Computed values

| formula | space group | system | functional | remark | result |
|---|---|---|---|---|---|
| m-HfO2 | - | hydrogen interstitial neighboring a vacant oxygen site, charge -2, spin 1/2, on the O site with 4 Hf at a mean 2.20 Å, about C1 symmetry, nucleus: Hf with 7 O at 2.05 to 2.33 Å and 1 H at 2.49 Å, 5.67 Å from the atom with the most spin | PBEsol on HSE06 geometries | hardly checked against measurements for such a metal; the orbital term is left out, and may be large; the isotropic part lacks core polarization | ¹⁷⁷Hf Fermi contact hyperfine interaction 11.9 MHz; axial part (A∥ − A_iso)/2 of the ¹⁷⁷Hf hyperfine tensor 0.18 MHz |
| amorphous phosphosilicate with a 1:8 phosphorus-to-silicon atom ratio (represented by Si32P4O74) | - | reaction Si-O + HBr → Si-Br + H-O of one molecule with one Si-O bond, averaged over 3 representative bonds | PBE0-D3(BJ) on r2SCAN+rVV10 geometries | the same calculation in r2SCAN+rVV10 missed its lab check on reaction energies; the glass is a bond-switching model; at some sites the attacked bond doesn't fully break | ΔrE relative to the infinitely separated molecule and glass, negative if exoergic 1.06 eV |
| wurtzite Al0.75Sc0.25N with 2.08% La on the cation sublattice | - | fully relaxed, single Al35Sc12LaN48 SQS | DFT-HSE06 | this method missed its lab check | calculated energy gap (counting any defect levels) 4.54 eV |
| CH3OH* → CH2OH* + H* step on ruthenium/silicon-terminated CsCl-type RuSi(110) | - | - | RPBE//rev-vdW-DF2 | - | forward activation barrier from the adsorbed reactant 1.19 eV; TS energy vs. gas-phase reactant 1.17 eV |
| monoclinic Ga2O3 | - | gallium-site carbon, direction-averaged, carbon shifted off the tetrahedral gallium site on relaxation, defects of charge +1 at 1 × 10²⁰ cm⁻³, scattering by free electrons and holes ignored | PBEsol (partly with r2SCAN force constants) + T-matrix and Boltzmann transport | the same calculation in r2SCAN missed its lab check on dopants that give free carriers; the defect's scattering is probably a little low | κL (300 K, boundary MFP 20 nm) 4.90 W m⁻¹ K⁻¹; κL (300 K, boundary MFP 100 nm) 7.61 W m⁻¹ K⁻¹; κL (300 K, boundary MFP 1000 nm) 11.4 W m⁻¹ K⁻¹ |
| silicon–selenium neutral-atom pair in isolation | - | most stable electronic state found, E = 0 for the dissociated atoms | scalar-relativistic LDA | not checked against measurements | pair potential V(r) at r = 1.8 Å -5.432 eV; pair potential V(r) at r = 2 Å -6.631 eV |
| substitutional nitrogen impurity (N_O) in amorphous In-Ga-Zn-O of composition In:Ga:Zn = 4:1:1 | - | average over sites | DD-PBE0 | a learned potential made the glass; not checked against measurements, and a related check on crystals missed; a single hole may be bound too weakly | charge-state transition level (0/+1) under the CBM 0.86 eV; charge-state transition level (-1/0) under the CBM 0.73 eV; charge-state transition level (0/+1) referenced to the VBM 2.10 eV; charge-state transition level (-1/0) referenced to the VBM 2.25 eV |
| aqueous cleavage of the Si-O bond of SiF-O at a corner of the cage Si4O6, whose other corners bear H (a cluster model of SiO2) by H3PO4 | - | 3 added explicit waters, c(etchant) = 1 mol/L, associative path instead of the lowest path located | PBE0-D3(BJ)/SMD//B3LYP-D4 | this method missed its lab check | Gibbs energy of activation at 25 °C taken as the largest increase from the reactants or any preceding minimum 37.5 kJ/mol |
| rock-salt HfN | Fm-3m | - | RPBE + Boltzmann transport | the same calculation in r2SCAN missed its lab check; the phonons aren't converged | λ_mfp at 295 K, from ρλ/ρe-ph 4.82 nm; current-weighted average mean free path of electrons at 295 K 4.97 nm |
| Mo interstitial in a-GeSe2 | - | q = +3, EF = Eg/2 above the VBM, average of the lowest-energy sites of all cells | r2SCAN+rVV10 on r2SCAN geometries | not checked against measurements; a learned potential made the glass; the guest binds to a flaw of the glass in some cells; the glass settled further in some cells; charge or spin leaves the guest in some cells | solution energy referenced to bulk Mo 2.16 eV; dissolution energy with respect to a free Mo atom -3.83 eV |
| Mo interstitial in a-Si2N2O | - | q = +3, EF = Eg/2 above the VBM, average of the lowest-energy sites of all cells | HSE06 on r2SCAN geometries | not checked against measurements; a learned potential made the glass; the guest binds to a flaw of the glass in some cells | dissolution energy with respect to a free Mo atom 0.71 eV |
| Si(111) with a monolayer of hydrogen (one H bound to each top Si) | - | reaction Si-H* + SiCl4 → Si-SiCl3* + HCl (ligand exchange on a hydrogen-ended surface), computational cell spanning 1.15 nm^2 | transition-state theory on HSE06-D3(BJ)//r2SCAN+rVV10 | not checked against measurements | common logarithm of the rate coefficient in s⁻¹ for reaction from the adsorbed state at T = 300 °C -9.7; common logarithm of the rate coefficient in s⁻¹ for reaction from the adsorbed state at T = 400 °C -6.3 |
| aqueous cleavage of the Si-O bond of SiF2-O in the ring SiF2O(SiH2O)3 (a cluster model of SiO2) by water | - | in neat water with 3 additional explicit waters, associative route | LC-ωPBE-D3(BJ)/SMD//B3LYP-D4 | this method missed its lab check | reactant-complex free energy at 25 °C, referenced to the free reactants 19.3 kJ/mol; G_rel of the 1st TS (forming Si–O bond, 25 °C, zero at separated reactants) 34.1 kJ/mol; ΔG of the first intermediate (adduct) vs. separated reactants at 25 °C 15.6 kJ/mol; G_rel of the 2nd TS (H transfer, 25 °C, reference: reactants at infinite separation) 16.1 kJ/mol; ΔG of the second intermediate vs. separated reactants (adduct, 25 °C) 15.2 kJ/mol; Gibbs energy of the third activated complex (breaking of the Si-O bond and transfer of H) minus that of the separated reactants at 25 °C 43.6 kJ/mol |
| gas-phase reaction SiH3OCH3 → SiHOCH3 + H2 | - | - | transition-state theory on r2SCAN-D4//PBE0-D3(BJ) with Lindemann falloff | the same calculation in ωB97M-V missed its lab check on main-group rates | log10 k(T, p) in s⁻¹ for T = 300 °C, p = 100 Pa, bath gas N2 -9.2 |
| Sb_3 on clean TiN(100) | - | not reacted with the substrate | DFT-PBEsol | the same calculation in r2SCAN+rVV10 missed its lab check | energy of the heaped or upright form less the flat-lying form 1.11 eV |
| a-InGaZnO4 cooled at a rate of 270 × 10¹² K/s | - | O atom (bonded to 1 In, 1 Ga and 1 Zn; 3.29 Å from the defect) at an O vacancy holding one H (charge -1; as H on metal; the missing O was bonded to 2 In and 2 Zn; nearest metals Zn at 1.9 Å, In at 2.0 Å, In at 2.5 Å, Zn at 2.8 Å and In at 3.5 Å) | DFT-r2SCAN | not checked against measurements; a learned potential made the glass; metals trap two of the electrons, and in HSE06 such forms are almost never as stable as charge +1; includes a lasting rearrangement of the glass; without the cell's charged background, about 0.2 eV higher per unit of positive charge; with the core hole its sign may differ | ΔEB(O 1s, initial state) with respect to the pristine-film O average -0.21 eV; ΔEB(O 1s, initial state) with respect to the same site in the defect-free cell -0.19 eV |
| zinc-blende GaAs | F-43m | N on As's site next to a vacancy of Ga, charge -1, spin 1, about Cs symmetry, nucleus: N with 3 Ga at 1.92 Å, part of the defect, 4.34 Å from the atom with the most spin | PBEsol on HSE06 geometries | - | isotropic hyperfine parameter A_iso of ¹⁴N 0.62 MHz; b(¹⁴N) in A∥ = a + 2b 1.01 MHz; ¹⁴N NQCC -2.96 MHz; Voronoi atomic spin population ρ 0.048 electrons |
| gas-phase electron-impact dissociative ionization SiCl2I2 + e⁻ → Cl⁺ + SiClI2 + 2e⁻ | - | - | CCSD(T)//ωB97X-D3(BJ) | not checked against measurements | reaction threshold energy from thermochemistry at 0 K 17.30 eV |
| interstitial H at the metastable form of the Σ5 (310)[001] symmetric tilt grain boundary in θ-CuAl2 | - | one solute atom per 0.91 nm² | DFT-PBEsol | not checked against measurements; a lower structure may exist | ΔW_sep per solute atom (Rice-Wang), as-cleaved solute site, negative for embrittlement -0.15 eV |
| glassy In2O3 | - | In atom (bonded to 5 O; to 6 O without the defect; 2.06 Å from the defect) at an O vacancy (charge +2; the missing O was bonded to 3 In; nearest metals In at 2.1 Å, In at 2.1 Å, In at 2.3 Å, In at 3.5 Å and In at 3.6 Å) | DFT-r2SCAN | such values missed their lab check, which had only other elements; a learned potential made the glass; includes a lasting rearrangement of the glass | C_Q (e²qQ/h) of ¹¹⁵In 222 MHz; asymmetry parameter η of the electric field gradient tensor 0.45 |
| amorphous SiO2 with 4.1 OH per nm² | - | reaction O-[C5H13O2Si]* + Hf(OtBu)4 → O-Hf(OtBu)3* + [C5H13O2Si]OtBu (Hf(OtBu)4 = tetrakis(tert-butoxo)hafnium) at a full inhibitor layer of trimethoxy(propyl)silane (bound by Si(nPr)(OMe)3 + H* → SiC5H13O2* + CH4O; 2.8 per nm²), less one molecule per cell,, 1.45 nm² cell, gas at 10 Pa | transition-state theory on HSE06-D3(BJ)//r2SCAN+rVV10 | not checked against measurements; an unconfirmed saddle; crowded by its periodic images; one patch of a glass that a learned potential made; the separated products may be too high; the slab has a lower form; with estimated vibrations | log10(r_net / s⁻¹) per site at 150 °C, competing reactions neglected -30.0; log10(r_net / s⁻¹) per site at 250 °C, competing reactions neglected -26.0; log10(r_net / s⁻¹) per site at 350 °C, competing reactions neglected -23.3 |
| Co grown pseudomorphically on the clean (100) surface of cubic TaN | - | - | r2SCAN+rVV10 | - | lattice mismatch strain of the film against bcc (100) at the same volume per atom (positive if the film is stretched) 12.3 % |
| In3AlAs4 | P-43m | interstitial C, an ordered alloy | r2SCAN+rVV10 with HSE06 band edges | a charge may not be stable; a lower state may be missing; spin-orbit coupling matters here, and is left out | charge-state transition level (+1/+2) referenced to the VBM 0.12 eV; charge-state transition level (+1/+2) under the CBM 0.91 eV |
| Al(C2H5)2Cp adsorbed on Al/Co-terminated CoAl(110) | - | - | RPBE//rev-vdW-DF2 | the same calculation in rev-vdW-DF2 missed its lab check | formation energy (against Al(C2H5)2Cp(g)) -0.88 eV; reaction energy of formation from solid aluminum, gaseous CH4 and gaseous H2 8.86 eV |